Computed values

formula; symmetry; case; functional; average volume per atom [Å3/atom]
LaAgO₃; Pm3̄m; at 15 GPa; SevenNet-l3i5 (machine-learned potential); 13
Ta₅VN₆; P6̄; -0.5% uniaxial strain along [1-100]; r²SCAN; 11
ScZn₂Ge; P4/mmm; -; PBE; 17
Au₂In₃Sb; R3m; -; PBEsol; 24